DFT results

With transition-state theory on HSE06-D3(BJ)//r2SCAN+rVV10, we obtain for the reaction O-H* + Mo(C6H6)2 → O-Mo(C6H6)(C6H6·H)* at a full inhibitor layer of acetic acid (bound by AcOH + OH* → C2H3O2* + H2O; 3.4 per nm²) on amorphous SiO2 film surface with an areal OH density of 4.1/nm² (10 Pa gas pressure, 1.45 nm² cell) (remark: not checked against measurements; one patch of a glass that a learned potential made; the slab has a lower form; with estimated vibrations) a log10 of the surface reaction rate constant relative to the adsorbed state, k in s⁻¹, T = 250 °C of -15.4.

With transition-state theory on HSE06-D3(BJ)//r2SCAN+rVV10, we obtain for the reaction [C2H3O2]* + MoCl5 → Cl* + [C2H3O2]MoCl4* at a full inhibitor layer of acetic acid (bound by AcOH + OH* → C2H3O2* + H2O; 4.5 per nm²), less one molecule per cell, on monoclinic ZrO2(-111), hydroxylated (4.5 bridging OH per nm²) (10 Pa gas pressure, 1.33 nm² cell) (remark: not checked against measurements; from a constrained structure, not a true saddle; the true top may be higher; with estimated vibrations) a log10 of the surface reaction rate constant relative to the adsorbed state, k in s⁻¹, T = 400 °C of 12.4.

With transition-state theory on optB88-vdW//r2SCAN+rVV10, we obtain for the reaction N-H* + Ru(EtCp)(dmpd) → N-Ru(dmpd)* + EtCpH (Ru(EtCp)(dmpd) = (2,4-dimethylpentadienyl)(ethylcyclopentadienyl)ruthenium) on amorphous Si3N4 with 4.3 NH2 and 4.3 NH per nm² (1.16 nm² cell, gas at 10 Pa) (remark: r2SCAN+rVV10 missed its lab check on sticking probabilities; crowded by its periodic images; its edge-sharing tetrahedra may be unusually reactive; one patch of a glass that a learned potential made; the slab has a lower form; with estimated vibrations) a log10 of the surface reaction rate constant relative to the adsorbed state, k in s⁻¹, T = 250 °C of -6.0.

Calculations on the reaction O-H* + HfCp(NMe2)3 → O-Hf(C5H5)(NMe2)2* + HNMe2 (HfCp(NMe2)3 = (cyclopentadienyl)tris(dimethylamido)hafnium) at a full inhibitor layer of ethanethiol (bound by EtSH + OH* → C2H5S* + H2O; 3.3 per nm²), less one molecule per cell, on amorphous HfO2 film surface with an areal OH density of 6.7/nm² (10 Pa gas pressure, 1.19 nm² cell) with transition-state theory on rev-vdW-DF2//r2SCAN+rVV10 (remark: not checked against measurements; a lower path may exist; one patch of a glass that a learned potential made; with estimated vibrations) yield a log10 of the surface reaction rate constant relative to the adsorbed state, k in s⁻¹, T = 250 °C of -5.7.

With transition-state theory on optB88-vdW//r2SCAN+rVV10, we obtain for the reaction HBpin → B(pin)* + H* (HBpin = pinacolborane) on amorphous Al2O3 film surface with an areal OH density of 7.2/nm² (10 Pa gas pressure, 1.11 nm² cell) (remark: r2SCAN+rVV10 missed its lab check on sticking probabilities; includes a surface proton's move; one patch of a glass that a learned potential made; the slab has a lower form; with estimated vibrations) a log10 of the surface reaction rate constant relative to the adsorbed state, k in s⁻¹, T = 250 °C of 6.1.

With transition-state theory on optB88-vdW//r2SCAN+rVV10, we obtain for the reaction Mo(MeCp)(CO)2(NO) → C8H6MoNO3* + H* (by C-H scission; Mo(MeCp)(CO)2(NO) = dicarbonyl(methylcyclopentadienyl)(nitrosyl)molybdenum) on clean Co(0001) (10 Pa gas pressure, 0.84 nm² cell) (remark: r2SCAN+rVV10 missed its lab check on sticking probabilities; other bonds change too; with estimated vibrations) a log10 of the surface reaction rate constant relative to the adsorbed state, k in s⁻¹, T = 250 °C of 2.0.

With transition-state theory on optB88-vdW//r2SCAN+rVV10, we obtain for the reaction Ru(tmm)(CO)3 → Ru(tmm)(CO)2* + CO* (Ru(tmm)(CO)3 = tricarbonyl(trimethylenemethane)ruthenium) at a full inhibitor layer of butanal (bound by butanal → C4H7O* + ½ H2; 5.6 per nm²), less one molecule per cell, on clean (100)-oriented TiN surface (10 Pa gas pressure, 1.78 nm² cell) (remark: not checked against measurements; with estimated vibrations) a log10 of the surface reaction rate constant relative to the adsorbed state, k in s⁻¹, T = 250 °C of -11.7.

With transition-state theory on rev-vdW-DF2//r2SCAN+rVV10, we obtain for the reaction Hf(OtBu)4 → Hf(OtBu)3* + OtBu* (Hf(OtBu)4 = tetrakis(tert-butoxo)hafnium) at a full inhibitor layer of acetylacetone (enol) (bound by Hacac → C5H7O2* + ½ H2; 2.5 per nm²), less one molecule per cell, on clean Ru(0001) (10 Pa gas pressure, 1.57 nm² cell) (remark: not checked against measurements; from a constrained structure, not a true saddle; with estimated vibrations) a log10 of the surface reaction rate constant relative to the adsorbed state, k in s⁻¹, T = 250 °C of -1.1.

Calculations on the reaction [C5H14NSi]* + Mo(NMe2)4 → NMe2* + [C5H14NSi]Mo(NMe2)3* (Mo(NMe2)4 = tetrakis(dimethylamido)molybdenum) at a full inhibitor layer of (dimethylamino)trimethylsilane (bound by SiMe3(NMe2) → SiC5H14N* + ½ H2; 2.0 per nm²) on clean Mo(110) (10 Pa gas pressure, 1.54 nm² cell) with transition-state theory on rev-vdW-DF2//r2SCAN+rVV10 (remark: not checked against measurements; an unconfirmed saddle; with estimated vibrations) yield a log10 of the surface reaction rate constant relative to the adsorbed state, k in s⁻¹, T = 250 °C of -8.7.

Calculations on the reaction [C5H4N]* + MoO2Cl2 → Cl* + [C5H4N]MoO2Cl* at a full inhibitor layer of pyridine (bound by pyridine → C5H4N* + ½ H2; 4.7 per nm²) on clean Cu(111) (10 Pa gas pressure, 1.48 nm² cell) with transition-state theory on optB88-vdW//r2SCAN+rVV10 (remark: not checked against measurements; from a constrained structure, not a true saddle; the adsorbed precursor is ionized, so this holds only at about one per cell; with estimated vibrations) yield a log10 of the surface reaction rate constant relative to the adsorbed state, k in s⁻¹, T = 400 °C of -1.2.

Calculations on the reaction B2H6 → B2H5* + H* (opening one of the surface's Si-Si bonds) on Si(100)-(2×1) with two Cl per dimer, one on each dimer atom (10 Pa gas pressure, 1.18 nm² cell) with transition-state theory on optB88-vdW//r2SCAN+rVV10 (remark: r2SCAN+rVV10 missed its lab check on sticking probabilities; with estimated vibrations) yield a log10 of the surface reaction rate constant relative to the adsorbed state, k in s⁻¹, T = 250 °C of -12.1.

With transition-state theory on HSE06-D3(BJ)//r2SCAN+rVV10, we obtain for the reaction Ru(tmm)(CO)3 → Ru(tmm)(CO)2* + CO (Ru(tmm)(CO)3 = tricarbonyl(trimethylenemethane)ruthenium) at a full inhibitor layer of (dimethylamino)trimethylsilane (bound by SiMe3(NMe2) + H* → SiC3H9* + C2H7N; 2.8 per nm²) on Cu2O(100) with 5.6 bridging OH/nm² (model of native copper oxide) (10 Pa gas pressure, 1.43 nm² cell) (remark: not checked against measurements; from a constrained structure, not a true saddle; with estimated vibrations) a log10 of the surface reaction rate constant relative to the adsorbed state, k in s⁻¹, T = 250 °C of -24.2.

Calculations on the reaction Hf(NMe2)4 → HfC8H24N4(H2)* (in which the surface's O-H bond parts, with what it took from the surface in brackets; Hf(NMe2)4 = tetrakis(dimethylamido)hafnium) at a full inhibitor layer of trimethoxy(propyl)silane (bound by Si(nPr)(OMe)3 + H* → SiC5H13O2* + CH4O; 1.6 per nm²) on amorphous Ta2O5 with 4.7 OH per nm² (1.27 nm² cell, gas at 10 Pa) with transition-state theory on HSE06-D3(BJ)//r2SCAN+rVV10 (remark: not checked against measurements; from a constrained structure, not a true saddle; one patch of a glass that a learned potential made; the slab has a lower form; the top may be a constrained point on the way into the layer; with estimated vibrations) yield a log10 of the surface reaction rate constant relative to the adsorbed state, k in s⁻¹, T = 250 °C of -3.0.

Calculations on the reaction [C4H10O3P]H* + HfCl4 → [C4H10O3P]HfCl3* + HCl at a full inhibitor layer of butylphosphonic acid (bound by BuPO3H2 → PC4H10O3* + ½ H2; 5.4 per nm²) on bare W(110) (1.48 nm² cell, gas at 10 Pa) with transition-state theory on optB88-vdW//r2SCAN+rVV10 (remark: not checked against measurements; from a constrained structure, not a true saddle; with estimated vibrations) yield a log10 of the surface reaction rate constant relative to the adsorbed state, k in s⁻¹, T = 250 °C of -19.3.

With transition-state theory on optB88-vdW//r2SCAN+rVV10, we obtain for the reaction O-H* + Hf(NMe2)4 → O-Hf(NMe2)3* + HNMe2 (Hf(NMe2)4 = tetrakis(dimethylamido)hafnium) at a full inhibitor layer of ethanol (bound by EtOH + OH* → C2H5O* + H2O; 4.1 per nm²), less one molecule per cell, on amorphous TiO2 with 4.1 OH per nm² (1.46 nm² cell, gas at 10 Pa) (remark: not checked against measurements; one patch of a glass that a learned potential made; with estimated vibrations) a log10 of the surface reaction rate constant relative to the adsorbed state, k in s⁻¹, T = 250 °C of 0.7.